Compound, Symmetry, Case, Method, Remark, Result
clean alpha-Al₂O₃ (1-102), -, "ordered monolayer of the thiol C6H6S (R-SH → RS* + H*, R = phenyl, H* on a surface anion)", r2SCAN+rVV10 on rev-vdW-DF2 geometries, this kind of calculation missed its lab check, coverage Γ with the lowest energy per adsorbed molecule (2.74 or 4.11) 2.74 molecules/nm²
c-BN, -, "Zn in an interstitial position (Znᵢ), neutral defects at 1e20 cm⁻³", HSE06 (partly with r2SCAN force constants) + T-matrix and Boltzmann transport, "the same calculation in r2SCAN missed its lab check; from a small supercell, whose images affect the defect strongly", mean inverse phonon lifetime at 3 THz from defect-induced force-constant changes alone 3.2 ns⁻¹; mean inverse phonon lifetime at 4 THz from defect-induced force-constant changes alone 17 ns⁻¹; mean inverse phonon lifetime at 6 THz from defect-induced force-constant changes alone 400 ns⁻¹; mean inverse phonon lifetime at 8 THz from defect-induced force-constant changes alone 110 ns⁻¹; mean inverse phonon lifetime at 12 THz from defect-induced force-constant changes alone 220 ns⁻¹; mean inverse phonon lifetime at 16 THz from defect-induced force-constant changes alone 220 ns⁻¹
the reaction SiH3CH3* → SiH2CH3* + H* on Si-terminated CoSi2(111) precovered with 6.3 CH2CHCH2 per nm², -, 1.12 nm² cell, RPBE//rev-vdW-DF2, "not checked against measurements; the surface itself rearranges; the layer rearranges into a higher form than its reference, and a lower one may exist; the search may have missed a lower arrangement of the layer", energy of reaction with all species adsorbed separately 1.11 eV
unfunctionalized TiC(100), -, "ordered monolayer of the thiol C6H6S (R-SH → RS* + ½ H2, R = phenyl)", r2SCAN+rVV10 on rev-vdW-DF2 geometries, this kind of calculation missed its lab check, "molecular areal density of lowest energy per molecule (candidates 3.06, 3.57 and 4.29) 3.06 molecules/nm²"
MgZnO2 (Pmc21) with Ta on 6.25% of the Zn sites (1.3×10²¹ cm⁻³), -, "ordered alloy, periodic array of neutral dopants, at the undoped r2SCAN lattice, site symmetry m, no spin-orbit coupling", r²SCAN, "not checked against measurements; another form is close in energy, and other methods may prefer it; its carriers are neither clearly free nor bound", "Ē_d − E_V of the lowest Ta d level in the CB 4.37 eV; bottom of the lowest Ta d level in the conduction band, above the valence band edge 4.20 eV; top of the lowest Ta d level in the conduction band above the valence band edge 4.62 eV; filling of the lowest Ta d level in the conduction band 0.0 %; tantalum share of the lowest Ta d band in the conduction band 66 %"
(101) surface of α-cristobalite SiO₂ with 4.9 Q³ silanols/nm², -, "band of the bend of OH bonded to Hf and Si (the higher in wavenumber of 2 such; one mode per cell) at the reacting site after the step O-Hf(C5H5)(OH)2* + H2O → O-Hf(OH)3* + CpH (earlier: HfCp(NMe2)3 binds at O-H and loses NMe2 as HNMe2, then H2O replaces the grafted group's NMe2 with OH, releasing HNMe2 (twice)), cell area 1.6 nm²", PBEsol, such values missed their lab check in r2SCAN+rVV10; the product may have lower forms, vibrational frequency in the harmonic approximation 1107 cm⁻¹
gaseous W(C2Me2)(CO)5⁻, -, "in loosely held pieces, anion of: (2-butyne)pentacarbonyltungsten", ωB97M-V//ωB97X-D3(BJ), -, spin multiplicity of the ground state 2
amorphous InGaO_x (In/Ga = 1/1), -, "O atom (bonded to 3 In and 1 Ga at 1.85 to 2.49 Å), pristine, quenched model 5", LAK on r2SCAN geometries, such values missed their lab check; a learned potential made the glass, electric quadrupole coupling constant C_Q of the O-17 nucleus 3.53 MHz
amorphous InZnO_x (In/Zn = 2/1), -, "O atom (bonded to 3 In; 2.97 Å from the defect) at an O vacancy holding one H (charge -1; as H on metal; the missing O was bonded to 2 In and 2 Zn; nearest metals Zn at 2.1 Å, Zn at 2.2 Å, In at 2.5 Å, In at 2.5 Å and In at 3.2 Å)", HSE06 on r2SCAN geometries, "such values missed their lab check; a learned potential made the glass; the structure isn't a minimum in HSE06; it may ionize in a larger cell; metals trap two of the electrons, and in HSE06 such forms are almost never as stable as charge +1; includes a lasting rearrangement of the glass", electric quadrupole coupling constant C_Q of the O-17 nucleus 5.46 MHz
"w-Al₀.₆₇Sc₀.₃₃N(0001) capacitor (Mo(110) electrodes, shorted, V = 0)", -, "8 cation planes thick, ordered alloy with zigzag chains of the rarer cation, bcc Mo strained to fit the film, abrupt single-domain model, with Al in place of all the outermost cations at its top interface", RPBE on r2SCAN+rVV10 geometries, "not checked against measurements; such voltages were far off in lab checks, mostly with the wrong sign", "V_built-in (top-electrode minus bottom-electrode electron barrier, zero electric displacement) -0.03 V"
Ni substituting for Al at the Σ5 (310)[001] symmetric tilt grain boundary in θ-CuAl2, -, solute coverage 1.1 atoms/nm², PBEsol + Landauer transport, the same calculation in r2SCAN missed its lab check on pure metals' clean boundaries; may include another fault beside the boundary; may not be converged, "segregation-induced change in GB specific resistance 0.075 fΩ m²; area-normalized resistance 0.522 fΩ m²; average electron reflection coefficient 33.3 %; area-normalised Landauer conductance, G/A 0.6380 ×10¹⁵ S/m²"
gaseous Ni(EtCp)F, -, name: (ethylcyclopentadienyl)fluoronickel, G0W0@ωB97X-D3(BJ)//ωB97X-D3(BJ), not checked against measurements, "ionization energy of occupied level 7, counted from the highest, degenerate levels grouped 11.1 eV; ionization energy of occupied level 8, counted from the highest, degenerate levels grouped 12.0 eV; ionization energy of occupied level 9, counted from the highest, degenerate levels grouped 12.0 eV; ionization energy of occupied level 10, counted from the highest, degenerate levels grouped 12.0 eV; ionization energy of occupied level 11, counted from the highest, degenerate levels grouped 12.3 eV; ionization energy of occupied level 12, counted from the highest, degenerate levels grouped 12.3 eV"
Al1 Ir1, "Pm-3m, No. 221", "Mn substituting for Al at the (110) antiphase boundary, shift vector 1/2[1-11], laterally offset from the ideal fault structure", r²SCAN, -, "Q_Bader(Mn), site nearest the fault plane 0.90 e; d_min(Mn–X) at the site nearest the fault plane, X = any neighboring atom 2.57 Å; Q_Bader(Mn), far from the fault 0.96 e; nearest-neighbor distance of Mn far from the fault 2.626 Å; V_rel (far from the fault) 1.1 Å3"
bond-breaking step that turns adsorbed SiCl₄ into adsorbed SiCl₃ plus chlorine adatom on Si/Ti-terminated Ti₅Si₃(0001), -, -, r2SCAN+rVV10//rev-vdW-DF2, "not checked against measurements; run without spin, with rev-vdW-DF2's change with spin added; the program warned about an electronic state", energy of reaction with all species adsorbed separately -2.62 eV
"In-Ga-Zn oxide (amorphous, 3:2:1 metal atomic ratio)", -, "O atom (neighbours Ga at 1.82 Å (which has 4 O), In at 2.11 Å (6 O), In at 2.22 Å (6 O)), pristine, quenched model 7", HSE06 ΔSCF on r2SCAN geometries, not checked against measurements; a learned potential made the glass, "E_B(O 1s) − ⟨E_B(O 1s, defect-free film)⟩ 0.12 eV"
aqueous cleavage of the Sn-O bond of Sn(CH3)(OH)2-OSn(OH)2CH3 (a cluster model of a tin-oxo resist) by water, -, "hydrolysis in pure H₂O, 3 explicit waters in addition to the reactants", PBE0-D3(BJ)/SMD//B3LYP-D4, "this method missed its lab check; the change with temperature is unreliable; the metal has fewer neighbors than in many solids, so may react far more easily than its film; the metal may hold too few waters; ωB97M-V's barriers on metals are below measured ones; forms with a further bridge, which can be much lower, were left out", log10 of the per-bond transition state theory rate in s⁻¹ at 80 °C in pure H2O 9.4; log10 of the per-bond transition state theory rate in s⁻¹ at 160 °C in pure H2O 8.3
"aqueous InCl₂(H₂O)-NH₂ + HF reaction (In–N cleavage, InN cluster model)", -, "explicit solvation by 3 further H2O, 1 mol dm⁻³ etchant, mechanism in which the metal first coordinates the new ligand", ωB97M-V/SMD//B3LYP-D4, this method missed its lab check; includes the metal's uptake of water; the metal may hold too few waters, Gibbs free energy of the product complex relative to the separated reactants at 25 °C -18.0 kJ mol⁻¹
OH⁻-mediated Al–P bond scission in the AlP model cluster AlCl₂(H₂O)-PH₂ in water, -, "3 additional explicit waters, 1 M etchant, alternative (not the lowest) path, hydrolysis", ωB97M-V/SMD//B3LYP-D4, "this method missed its lab check; the metal has fewer neighbors than in many solids, so may react far more easily than its film; the metal may hold too few waters; ωB97M-V's barriers on metals are below measured ones", maximum Gibbs energy rise from the reactants or any minimum to a later transition state at 25 °C 49.1 kJ mol⁻¹
beta-Ga₂O₃, "C2/m, No. 12", "Ca-on-Ga substitution adjacent to a C-on-O substitution (Ca(Ga)–C(O)), lowest-energy configuration for each charge state", DD-r2SCAN, the pair may not be bound; the supercell may bias an open shell's anisotropy; not checked against measurements, "lowest principal value of the force dipole tensor at defect charge q = -2, Fermi level at the top of the valence band (positive when it dilates the crystal) 23.1 eV; intermediate principal value of the elastic dipole tensor (positive = expansive) for charge state -2, Fermi level at the VBM 27.3 eV; maximum eigenvalue of the elastic dipole tensor P_ij for q = -2 and E_F = E_VBM (positive = expansive) 30.1 eV"
Al3 Ni2, "P-3m1, No. 164", "sodium impurity atoms dissolved, rich limits from the elemental reference phases or the onset of spontaneous vacancy formation, neglecting secondary compound phases", RPBE on r2SCAN geometries, the same calculation in r2SCAN missed its lab check; this route is in doubt, "Ni-rich equilibrium activation enthalpy of diffusion via V_Ni, with its most stable site as the zero of energy 5.09 eV; equilibrium E_a for Al-vacancy-assisted diffusion from the ground-state site, Ni-rich 2.43 eV; equilibrium E_a for Ni-vacancy-assisted diffusion from the ground-state site, Al-rich 1.53 eV; Al-rich equilibrium activation enthalpy of diffusion via V_Al, with its most stable site as the zero of energy 3.83 eV"
"Pb-doped Si₃Ge (P-4m2, 2.08% of Si sites substituted, 7.5×10²⁰ cm⁻³)", -, "ordered alloy, periodic neutral dopants, site beside 2 Si and 2 Ge, undoped r2SCAN lattice, site symmetry mm2, no SOC", r²SCAN, "not checked against measurements; another form is close in energy, and other methods may prefer it", calculated minimum filled-to-empty band gap E_gap of the doped material across the Brillouin-zone sampling points 0.501 eV
amorphous InGaO_x (In/Ga = 1/5), -, "O atom (bonded to 3 Ga; 3.31 Å from the defect) at interstitial H (charge +1; as a hydroxyl; nearest metals Ga at 2.3 Å, Ga at 2.6 Å, Ga at 2.8 Å, Ga at 2.8 Å and Ga at 2.8 Å)", LAK on r2SCAN geometries, such values missed their lab check; a learned potential made the glass, electric quadrupole coupling constant C_Q of the O-17 nucleus 5.99 MHz
gas-phase ligand exchange between TaHCl₄ and AlH₃ to form TaH₂Cl₃ and AlH₂Cl, -, -, r2SCAN-D4//ωB97X-D3(BJ), not checked against measurements, Δ_rH(298 K) -15.8 kJ mol⁻¹
Si–C bond cleavage in the SiC or SiCO cluster model Si(OH)₂F-CH₂SiH₃ by NH₂O⁻ in aqueous solution, -, "associative pathway, 3 additional explicit waters, etchant concentration 1 mol/L", ωB97M-V/SMD//B3LYP-D4, "this method missed its lab check; B3LYP-D4 and ωB97M-V disagree, so the saddle may be misplaced", "gas-phase electronic contribution to ΔG‡ at 25 °C 149.5 kJ mol⁻¹; solvation part of ΔG_act (continuum model, T = 25 °C) -16.6 kJ mol⁻¹; zero-point component ΔE_ZPE of the Gibbs activation energy at 25 °C -5.4 kJ mol⁻¹; thermal enthalpy contribution to the Gibbs free energy of activation at 25 °C -4.4 kJ mol⁻¹; contribution of the entropy of activation to ΔG‡ at 25 °C (−TΔS‡) 14.7 kJ mol⁻¹"
oxygen interstitial (O_i) in a-In-Ga-Zn-O with In:Ga:Zn = 1:1:4, -, averaged over sites, HSE06, a learned potential made the glass; not checked against measurements; it may sooner change its charge at most sites; a lower hop is often missed, "lowest single-hop barrier (charge 0, the O-O bond passes to another pair of O) 1.40 eV"
"hydroxylated monoclinic HfO2(-111), with 2.3 terminal OH and 2.3 bridging OH per nm²", -, "surface Hf atom (bonded to 6 O and H; 1.6 Å below the adsorbate-free surface's top heavy atom) beside the adsorbed product of the step O-SiH2(NEt2)* + H2O → O-SiH2(OH)* + HNEt2 (earlier: SiH2(NEt2)2 binds at O-H and loses NEt2 as HNEt2), coverage 0.76 per nm²", PBEsol ΔSCF on r2SCAN+rVV10 geometries, "its lab check passed, but had no case like this; the product may have lower forms; less sure for a transition metal in a compound", Hf 4f7/2 CLS relative to the substrate component 0.02 eV
rutile TiO₂ with 1 Ti replaced by Pb and 2 O by F in a supercell of 16 formula units, -, "lowest-energy arrangement identified, zero stress, space group C2, ideal rutile cell setting with a ≤ b", PBEsol on r2SCAN+rVV10 geometries, not checked against measurements; the rutile cell can't hold a distortion that may lower it, "a-axis Born effective charge averaged over the Ti atoms 5.88 e; average Born dynamical charge of Ti along b 5.88 e; avg. Ti Born effective charge (BEC, cc component) 7.17 e; a-axis Born effective charge averaged over the Pb atoms 3.33 e; average Born dynamical charge of Pb along b 3.33 e; avg. Pb Born effective charge (BEC, cc component) 4.38 e"
amorphous InGaO_x (In/Ga = 3/1), -, "O atom (bonded to 4 In; 2.97 Å from the defect) at interstitial H (charge +1; as a hydroxyl; nearest metals Ga at 2.2 Å, In at 2.6 Å, In at 2.6 Å, In at 2.7 Å and In at 2.7 Å)", LAK on r2SCAN geometries, such values missed their lab check; a learned potential made the glass, electric quadrupole coupling constant C_Q of the O-17 nucleus 2.04 MHz
α-GaN, -, "N vacancy adjacent to a Be-on-Ga substitution (V(N)–Be(Ga)), M_tot = 0 μ_B at q = +2, M_tot = 1 μ_B at q = +1", DD-r2SCAN, "one charge is never the lowest (negative U); such barriers missed their lab check, and real ones can be far lower", "nonradiative electron capture barrier in the Marcus approximation, charge state +2 before capture 0.44 eV; height of the crossing point above the initial-state minimum in the configuration coordinate diagram, hole capture at q = +1 0.04 eV; Marcus-theory energy barrier to hole capture, initial charge +1 0.03 eV"
wurtzite AlN with Y on 8.33% of the cation sites, -, "(0001) film at -1% biaxial strain, one quasi-random Al44Y4N48 cell, uniform polarization reversal through the layered hexagonal structure", LDA, the same calculation in r2SCAN+rVV10 missed its lab check; real films switch at far lower fields, "forward intrinsic coercive field (maximum-slope estimate from the switching path) 37.8 MV/cm; homogeneous-switching coercive field from the path's steepest slope, backward 37.8 MV/cm"
"In-Ga-Zn oxide (amorphous, 1:1:2 metal atomic ratio)", -, "O atom (bonded to 2 In, 1 Ga and 1 Zn; 3.89 Å from the defect) at an O vacancy (charge 0; the missing O was bonded to 1 In and 2 Zn; nearest metals Zn at 1.9 Å, Zn at 2.0 Å, Ga at 2.7 Å, In at 2.7 Å and Zn at 3.5 Å)", HSE06 on r2SCAN geometries, such values missed their lab check; a learned potential made the glass, electric quadrupole coupling constant C_Q of the O-17 nucleus -1.94 MHz
GaN (space group P6_3mc) doped with 6.1×10²⁰ cm⁻³ of Zr replacing 1.39% of the Ga atoms, -, "neutral dopants on a regular lattice, r2SCAN cell of the dopant-free crystal, SOC off", TASK on r2SCAN geometries, not checked against measurements, rigid-band E_F − E_CBM of the pure host at equal electron concentration 0.943 eV; rigid-band density of states at the Fermi level of the undoped host at the same electron concentration 1.3e+21 per eV per cm³